1. S diffusion along the Σ5 (210)[001] symmetric tilt grain boundary in fcc Rh: RPBE (remark: the same calculation in r2SCAN missed its lab check) vacancy-mediated migration barrier of substitutional S on Rh sites along [001], as an S–vacancy pair 0.93 eV, vacancy-mediated migration barrier of substitutional S on Rh sites along [1-20], as an S–vacancy pair 1.25 eV, S interstitial(cy) migration barrier along [001] 1.04 eV, S interstitial(cy) migration barrier along [1-20] 1.36 eV